DFT results

At the r2SCAN+rVV10 level, the molybdenum iron cobalt boride Mo$_{4}$FeCoB$_{4}$ (space group P4/m, tetragonal) (+2% biaxial strain in the (110) plane) shows a density of states within about 0.2 eV of the Fermi level of 0.528 states/eV per atom, a spin polarisation near the Fermi level of -6.10 % and a largest spin moment on one atom of 2.380 μB.

According to DFT (PBE), As1 Ga3 Sb2 (space group Imm2, orthorhombic) (+1% uniaxial strain along [010], other dimensions held) has an energy relative to the unstrained cell of 0.813 meV/atom and a uniaxial stress, positive in tension of 0.951 GPa.

At the BLYP+D3 level, ordered PbBr$_{0.5}$I$_{1.5}$ (space group P3m1, trigonal) shows an electron effective mass of 0.47 electron masses.

At the rev-vdW-DF2 level, hexagonal WC (space group P-6m2) (+3.6% shear strain between [1-100] and [11-20]) (remark: without LO-TO splitting) shows a highest zone-center phonon of 622 cm⁻¹.

According to RPBE, Al3 As1 Sb2 (space group Imm2, orthorhombic) has a hole mass (harmonic mean over directions) of 0.175 m_e, a shear modulus (Hill average) of 32.58 GPa and a Young's modulus (Hill average) of 80.70 GPa.

According to DFT (PBEsol), the tin silicide SnSi$_{11}$ (space group Pmm2, orthorhombic) has a volume of 21.1 Å³ per atom.

According to DFT (PBEsol), As1 I1 Pb1 Sr1 (space group Pmm2, orthorhombic) (at 0.5 GPa) has a volume of 43.5 Å³ per atom.

According to DFT (r2SCAN), the cesium lanthanum bismuth oxide CsLaBi$_{2}$O$_{7}$ (space group P4/mmm, tetragonal) has a formation energy of -1.72 eV per atom.